DFT results

r²SCAN predicts that Be<sub>Au</sub> in bcc Au (1 in 32) has a DOS near E<sub>F</sub> (about ±0.4 eV) of 0.275 states/eV per atom.
HSE06 predicts that the (11-20) surface of InCuGa2O4 [P-6m2] (4.5 Å film) has a CBM depth below vacuum of 4.04 eV.
LDA gives Vac<sub>C</sub> (q = 0) in YFeC [#131] (24-atom cell, from the pure elements) (remark: doubtful: it includes the strain energy of another functional's geometry) a formation energy of 2.09 eV.
r²SCAN gives the (100) face of Ni<sub>2</sub>Si [#129] (8.5 Å film) a DOS near E<sub>F</sub> (about ±0.2 eV) of 0.343 states/eV per atom.
HSE06 gives Rb<sub>Cs</sub> in Cs<sub>2</sub>PdHgCl<sub>6</sub> [#139] (1 in 6) a calculated largest spacing between adjacent energy levels near the Fermi level of 2.398 eV and a calculated highest occupied to lowest unoccupied eigenvalue gap of 2.398 eV.
r²SCAN-L predicts that Te<sub>S</sub> (site 2 of 6) in MgCd<sub>5</sub>S<sub>6</sub> [#156] (1 in 18) (remark: doubtful: it includes the strain energy of another functional's geometry) has a substitutional energy of 0.78 eV.
PBEsol gives Pt substituting for Ni in NiSe2 [I41/amd] (1 in 8) a DOS near E<sub>F</sub> (about ±0.4 eV) of 0.479 states/eV per atom.
rMS-RPBEl predicts that Al<sub>Ni</sub> (q = 0) in NiCu<sub>2</sub>Al [#119] (32-atom cell) has a DOS near E<sub>F</sub> (about ±0.4 eV) of 0.395 states/eV per atom.
revTPSS gives Mo6PtGa [Pm-3] (remark: doubtful: the average over energy may be far from the value at the Fermi level itself, and can even change the other way) a DOS near E<sub>F</sub> (about ±0.4 eV) of 0.683 states/eV per atom.
r²SCAN predicts that the (101) face of Zr<sub>2</sub>Co<sub>2</sub>Sn [#127] (11.9 Å film) has a workfunction of 3.59 eV.
rev-vdW-DF2 predicts that Lu<sub>Y</sub> in MgYAg<sub>6</sub> [#12] (1 in 4) has a DOS near E<sub>F</sub> (about ±0.4 eV) of 0.377 states/eV per atom.
HSE06 predicts that a neutral Pt-on-Ga antisite (next to 1 Ga and 3 Pt) in Y3PtGa3 [P-1] (28-atom cell, from the pure elements) (remark: doubtful: it includes the strain energy of another functional's geometry) has a formation energy of -0.25 eV.